Simulation summary

## ScSn3SbTe3 (No. 221)
r2SCAN+rVV10 results
density: 6.34 g/cm³
energy above competing phases: 144 meV/atom
cohesive energy: 3.53 eV/atom
states at Fermi level: 0.59 per eV per atom

## CaSnP2Se6 (No. 4)
DFT-r2SCAN results
density: 4.45 g/cm³
energy above competing phases: 12 meV/atom
cohesive energy: 3.39 eV/atom

## Nb4Mo11 (No. 87)
DFT-r2SCAN results
density: 9.74 g/cm³
energy above competing phases: 0 meV/atom
cohesive energy: 5.92 eV/atom
states at Fermi level: 0.52 per eV per atom

## CsNaSn2P2 (No. 164)
optB88-vdW results
density: 4.25 g/cm³
states at Fermi level: 0.00 per eV per atom

## Hf3Au2BeAl3 (No. 189)
DFT-r2SCAN results
density: 10.93 g/cm³
cohesive energy: 4.99 eV/atom
states at Fermi level: 0.531 per eV per atom

## CsPd3B (No. 191)
DFT-r2SCAN results
density: 7.07 g/cm³
cohesive energy: 3.79 eV/atom
states at Fermi level: 0.357 per eV per atom

## CsLiHfS3 (No. 63)
DFT-r2SCAN results
density: 4.72 g/cm³
energy above competing phases: 14 meV/atom
cohesive energy: 4.65 eV/atom

## SrLaAlO4 (strontium lanthanum aluminate) (No. 107)
DFT-r2SCAN results
density: 5.95 g/cm³
energy above competing phases: -10 meV/atom
measured: SrLaAlO4 (tetragonal, I4/mmm): density = 5.93 g/cm³

## La3Y2C (No. 194)
DFT-PBEsol results
density: 5.98 g/cm³
states at Fermi level: 0.97 per eV per atom

## NbOBrCl (No. 5)
r2SCAN+rVV10 results
density: 4.35 g/cm³
cohesive energy: 5.06 eV/atom

## SrHfSe3 (strontium hafnium selenide) (No. 63)
r2SCAN+rVV10 results
density: 6.58 g/cm³
cohesive energy: 5.21 eV/atom

## ZrGa2Al (No. 139)
DFT-r2SCAN results
density: 6.30 g/cm³
cohesive energy: 4.24 eV/atom
states at Fermi level: 0.241 per eV per atom